First-principles data

YP (100) [Fm-3m]/InAs (100) [F-43m] stack
functional: r²SCAN+rVV10
remark: this method failed a lab check: work of separation
work of separation: 0.661 J/m²

Ti8Ga4N (P4/mmm), face: (0 0 1)
functional: DFT (r2SCAN)
share of the equilibrium shape on {001}: 18 %

InAs (111)A [F-43m] with a PbF2 (111) [Fm-3m] overlayer, lattice match 3
functional: r²SCAN+rVV10 with HSE06 band edges
valence offset (film less substrate): -3.35 eV
conduction offset (film less substrate): 1.79 eV

PdCoO2 (01-12) [R-3m]/SnO2 (110) [P42/mnm] Schottky contact, lattice match 2
functional: r²SCAN+rVV10 with HSE06 band edges
remark: this method failed a lab check: a barrier's change between two metals on one substrate
electron barrier: -0.0517 eV
hole barrier: 2.90 eV

Fe (100) [Im-3m]/ScF3 (100) [Pm-3m] Schottky contact, lattice match 2
functional: r²SCAN+rVV10 with HSE06 band edges
remark: this method failed a lab check: a barrier's change between two metals on one substrate
electron barrier: 1.70 eV
hole barrier: 7.10 eV

PbCl2 (001) [Pnma]/Ca2AsI (0001) [R-3m] stack
functional: r²SCAN+rVV10
work of separation: 0.372 J/m²
shortest distance across: 3.02 Å
interface dipole: -0.771 eV

AlGaAs2 (100) [P-4m2] [zincblende (110)] with an InGaP2 (100) [P-4m2] [zincblende (110)] overlayer
functional: r²SCAN+rVV10 with HSE06 band edges
valence offset (film less substrate): -0.112 eV
conduction offset (film less substrate): -0.0816 eV

Ge/Ge0.6875Si0.3125 heterojunction on a (110) Si0.78125Ge0.21875 substrate
functional: HSE06 + spin-orbit coupling
electron barrier from the first layer into the second: -0.0699 eV
hole barrier from the first layer into the second: 0.340 eV
theoretical first layer's gap: 0.410 eV
theoretical second layer's gap: 0.681 eV

amorphous SiO2/HfO2 stack with an oxide layer whose cations are 75% tungsten and 25% thorium
functional: DFT (r2SCAN)
remark: a learned potential made the glass
threshold shift: -0.375 V
added thickness: 4.10 Å
energy per cation from its crystalline oxide: 0.203 eV

Si (111) [Fd-3m] with a La2O3 (0001) [P-3m1] overlayer
functional: r²SCAN+rVV10 with HSE06 band edges
valence offset (film less substrate): -3.38 eV
experiment: the interface of Si with La2O3: valence band offset 3 eV (Si's edge is the higher, film, XPS)

ZnAl2O4 (100) [Fd-3m]/BaTiO3 (100) [P4mm] stack
functional: r²SCAN+rVV10
work of separation: 2.28 J/m²
shortest distance across: 1.76 Å
interface dipole: -0.0650 eV

SnO2 (100) [P42/mnm] with a MgF2 (101) [P42/mnm] overlayer, lattice match 3
functional: r²SCAN+rVV10 with HSE06 band edges
valence offset (film less substrate): -2.43 eV
conduction offset (film less substrate): 4.34 eV